First-principles data

Within DFT (PBEsol), (Y, P) co-doped rutile TiO₂ with 1 Y and 1 P on Ti sites in 8 formula units (relaxed to zero stress, lowest-energy configuration sampled, SG P1) (remark: not checked against measurements) is found to have a lowest Γ-point optical phonon frequency (24-atom cell, no LO-TO splitting) of 69 cm⁻¹ and a highest Γ-point optical phonon frequency (24-atom cell, without LO-TO splitting) of 1047 cm⁻¹.
An ordered monolayer of the phosphonic acid C11H25O3P (R-PO(OH)2 → RPO3H* + H*, R = undecyl, H* on a surface anion) on clean (1̄11) surface of monoclinic HfO₂ (surface density 4.58 molecules per nm², 2 in each cell) was studied in optB88-vdW on rev-vdW-DF2 geometries (remark: this kind of calculation missed its lab check; such changes were mostly too negative; a proton has passed between the heads, so the equation gives their average form), where its change in work function after coating, taken as the vacuum-level step with band bending neglected equals -1.32 eV.
the bcc Mo(110) / 4 atomic planes of CsCl-type RuAl(110) / bcc Mo(110) junction (bottom → top, 4:2:4 surface cells, ε_max = 2.8%, close-packed rows ∥) was studied in r2SCAN meta-GGA (remark: an idealized interface), where its interplanar separation across the RuAl/upper Mo interface equals 2.20 Å, its minimum Al–Mo separation across the RuAl/upper Mo interface equals 2.77 Å and its minimum Ru–Mo separation across the RuAl/upper Mo interface equals 2.59 Å.
The As_N defect in wurtzite GaN (+1 charge state, S = 1/2, symmetry close to C1) was studied in PBEsol on HSE06 geometries, where its combined contribution of all arsenic atoms to the net spin magnetisation equals 0.27 electrons, its combined contribution of all gallium atoms to the net spin magnetisation equals 0.11 electrons and its combined contribution of all nitrogen atoms to the net spin magnetisation equals 0.62 electrons.
rutile-phase TiO₂ containing 2 Al in place of Ti and 1 vacant O site per 8 formula units (lowest-energy config. found, (110) film strained to match RuO₂, s.g. Cm, ideal rutile axes a ≤ b) was studied in r2SCAN+rVV10 (remark: not checked against measurements; undoped rutile TiO2 comes out much too soft; includes local shifts around the defects), where its mean Ti polar displacement along the a axis equals 0.035 Å, its average polar shift of Ti in the b direction equals 0.035 Å and its average polar displacement of Ti along c equals 0.107 Å.
Within r2SCAN meta-GGA, Pca2₁ ZrO₂ with Al on 12.5% and Nb on 12.5% of the cation sites (zero external stress, one special quasi-random Zr₂₄Al₄Nb₄O₆₄ cell, domain-wall-free switching with interchange of the spacer and polar layers) (remark: not checked against measurements) is found to have a polarisation switching barrier of 13.8 meV per formula unit, an E_reversed − E_initial (dopants fixed in place) of 4.2 meV per formula unit and a ferroelectric polarization Ps along c, half of the total reversal 2P_s of 32.2 μC/cm2.
the gas-phase oxidative-addition pathway from Ni(PF₃)₃ + Si₂H₆ to Ni(SiH₃)₂(PF₃)₃ was studied in ωB97X-D3(BJ), where its length of the broken Si–Si bond at the product geometry equals 4.58 Å, its product-state Si–Si bond order from Mayer analysis (bond broken in the reaction) equals 0.07, its Ni-Si distance (shorter new bond in the product) equals 2.28 Å, its Ni-Si Mayer bond order (shorter new bond in the product) equals 0.74, its Ni-Si distance (longer new bond in the product) equals 2.29 Å and its Ni-Si Mayer bond order (longer new bond in the product) equals 0.73.
polar orthorhombic (Pca21) ZrO2 with Ce on 25% of the cation sites (stress-free, one quasi-random Zr24Ce8O64 cell) was studied in r2SCAN+rVV10 (remark: not checked against measurements; the polar phase is strongly distorted), where its mean optical dielectric constant equals 5.53.
Within r2SCAN meta-GGA, an O atom (bonded to 2 In and 1 Ga; 2.69 Å from the defect) at interstitial H (charge -1; as a hydroxyl; nearest metals Zn at 2.5 Å, Ga at 2.5 Å, In at 2.7 Å, Ga at 2.8 Å and Ga at 2.8 Å) in amorphous In-Ga-Zn-O (In:Ga:Zn = 2:2:1) (remark: not checked against measurements; a learned potential made the glass; metals trap two of the electrons, and in HSE06 such forms are almost never as stable as charge +1; without the cell's charged background, about 0.2 eV higher per unit of positive charge; with the core hole its sign may differ) is found to have a ΔEB(O 1s, initial state) with respect to the pristine-film O average of -0.15 eV and an O 1s binding energy shift without final-state effects, relative to the same atom in the absence of the defect of -0.15 eV.
Within ωB97M-V//r2SCAN+rVV10, the reaction Al* + F* + SiH4(g) → AlH* + SiH3F(g) at a top Al atom (originally bonded to 3 F and 3 O) on fluorinated α-Al₂O₃ (0001) surface with an F coverage of 10.2 nm⁻² (on a reconstructed surface, cell area 1.37 nm²) (remark: not checked against measurements; a state may be metastable; the starting site has a lower form; the surface has many rebuilt forms, and lower ones may exist) is found to have a reaction energy of the ligand's uptake of 0.65 eV.
Within HSE06 hybrid DFT, the Auᵢ defect in diamond cubic Si in Fd3̄m, #227 (each chemical potential set to the energy per atom of the pure element) (remark: a lower state may be missing; not checked against measurements) is found to have a formation energy for EF in the middle of the band gap of 2.69 eV, a q minimizing the formation energy E_f(q) at EF = Eg/2 above the VBM of 1 e, a formation energy (charge +1, Fermi level at VBM) of 2.12 eV and a formation energy (charge 0, Fermi level at VBM) of 3.15 eV.
perovskite SrTiO3 with 4 La for Sr and 4 Ga for Ti in 8 formula units (one quasi-random cell, stress-free, space group P1, pseudocubic axes a ≤ b ≤ c) was studied in DFT-LDA (remark: the same calculation in r2SCAN+rVV10 missed its lab check; the cell is polar, so this may be a frozen ferroelectric's response; omits the quantum motion that keeps real SrTiO3 non-polar), where its wavenumber of the soft transverse optical phonon polarised along a equals 136 cm⁻¹, its soft-mode frequency ωs in the b direction equals 229 cm⁻¹, its soft TO mode frequency for E ∥ c equals 136 cm⁻¹, its Δε_soft/ε_ion along a equals 0.11, its fraction of the b-axis ionic permittivity due to the soft mode equals 0.15 and its c-axis soft-mode contribution normalized to the c-axis ionic dielectric constant equals 0.24.